First-principles data

compound & symmetry & system & method & result \\
\hline
Cu5Ge & C2/m & -1.2% biaxial strain in the (100) plane & MACE-MPA-0 (machine-learned potential) & E(ε) − E(0) 2.246 meV/atom; mean in-plane stress σ_∥ (positive = tensile) -2.415 GPa \\
CuGaO2 & Pna21 & -0.8% biaxial strain in the (010) plane & r²SCAN & E(ε) − E(0) 0.580 meV/atom; mean in-plane stress σ_∥ (positive = tensile) -0.927 GPa \\
BaErP2O8 & P-3m1 & - & MACE-MPA-0 (machine-learned potential) & K_0 62 GPa \\
Zn2HgS2Te & I-4m2 & - & Stillinger-Weber (force field) & atomic volume 24 Å^3/atom \\
Cu2FeGaSe4 & I-42m & - & MACE-MPA-0 (machine-learned potential) & K_0 62 GPa \\
Ga4Al3As3Sb4 & R3m & - & PBEsol & atomic volume 26 Å^3/atom \\
SnTe2 & Fd-3m & - & LDA & atomic volume 29 Å^3/atom \\
NaLiPb2S3 & Cm & - & rVV10 & electron band mass 0.38 m_0 \\